At the DFT (r2SCAN) level, Sr5O13P3 (space group No. 176) shows an average QTAIM atomic volume of Sr of 16.7 Å3, an average QTAIM atomic volume of P of 2.8 Å3 and an average QTAIM atomic volume of O of 16.2 Å3.
At the DFT (r2SCAN) level, Fe2Sc2C3 (space group No. 12) shows an average QTAIM atomic volume of Sc of 10.1 Å3, an average QTAIM atomic volume of Fe of 11.1 Å3 and an average QTAIM atomic volume of C of 12.7 Å3.
According to r2SCAN+U, Mg2FeO3 (space group P-1) has an average QTAIM atomic volume of Mg of 4.5 Å3, an average QTAIM atomic volume of Fe of 9.1 Å3 and an average QTAIM atomic volume of O of 13.2 Å3.
According to DFT (r2SCAN), PtNi8W2 (space group No. 12) has an average QTAIM atomic volume of W of 13.2 Å3, an average QTAIM atomic volume of Ni of 10.9 Å3 and an average QTAIM atomic volume of Pt of 16.3 Å3.
According to DFT (r2SCAN), Sn4CuIrLa2 (space group No. 38) has an average QTAIM atomic volume of La of 24.3 Å3, an average QTAIM atomic volume of Ir of 25.9 Å3, an average QTAIM atomic volume of Cu of 17.3 Å3 and an average QTAIM atomic volume of Sn of 26.7 Å3.
At the r2SCAN+rVV10 level, Ga7Se10 (space group R32) shows an average QTAIM atomic volume of Ga of 14.5 Å3 and an average QTAIM atomic volume of Se of 32.4 Å3.
According to DFT (r2SCAN), Cu3Sc (space group No. 59) has an average QTAIM atomic volume of Sc of 10.2 Å3 and an average QTAIM atomic volume of Cu of 15.1 Å3.
At the r2SCAN+rVV10 level, C14H8Cd3N10S6 (space group No. 2) shows an average QTAIM atomic volume of Cd of 15.5 Å3, an average QTAIM atomic volume of C of 10.3 Å3, an average QTAIM atomic volume of N of 18.0 Å3, an average QTAIM atomic volume of H of 6.2 Å3 and an average QTAIM atomic volume of S of 29.1 Å3.
According to DFT (r2SCAN), HoAgSn (space group P63mc) has an average QTAIM atomic volume of Ho of 17.8 Å3, an average QTAIM atomic volume of Ag of 23.4 Å3 and an average QTAIM atomic volume of Sn of 28.9 Å3.
At the DFT (r2SCAN) level, ZnNi2Ca8 (space group No. 8) shows an average QTAIM atomic volume of Ca of 20.5 Å3, an average QTAIM atomic volume of Ni of 56.4 Å3 and an average QTAIM atomic volume of Zn of 58.8 Å3.
According to DFT (r2SCAN), Al2Co15Pr2 (space group No. 166) has an average QTAIM atomic volume of Pr of 18.2 Å3, an average QTAIM atomic volume of Co of 13.4 Å3 and an average QTAIM atomic volume of Al of 7.4 Å3.
According to DFT (r2SCAN), ScTi5Fe6 (space group Immm) has an average QTAIM atomic volume of Sc of 9.5 Å3, an average QTAIM atomic volume of Ti of 9.6 Å3 and an average QTAIM atomic volume of Fe of 16.4 Å3.
At the DFT (r2SCAN) level, GdLu3S6 (space group P21/m) shows an average QTAIM atomic volume of Gd of 16.6 Å3, an average QTAIM atomic volume of Lu of 13.8 Å3 and an average QTAIM atomic volume of S of 27.4 Å3.
According to DFT (r2SCAN), YCe9O20 (space group No. 2) has an average QTAIM atomic volume of Ce of 14.9 Å3, an average QTAIM atomic volume of Y of 12.1 Å3 and an average QTAIM atomic volume of O of 12.7 Å3.
At the r2SCAN+rVV10 level, Pt2Ba3Sb3 (space group No. 63) shows an average QTAIM atomic volume of Ba of 28.4 Å3, an average QTAIM atomic volume of Pt of 28.3 Å3 and an average QTAIM atomic volume of Sb of 32.7 Å3.
At the DFT (r2SCAN) level, Zn5Pt5Y2 (space group No. 47) shows an average QTAIM atomic volume of Y of 15.6 Å3, an average QTAIM atomic volume of Pt of 21.2 Å3 and an average QTAIM atomic volume of Zn of 13.7 Å3.